Computed values

## Ba₂CuGe₂O₇ in P4̄2₁m, F substitutional on O (next to 2 Ge), site fraction 1/28
SevenNet-l3i5 (machine-learned potential) results
substitution energy: -0.5 eV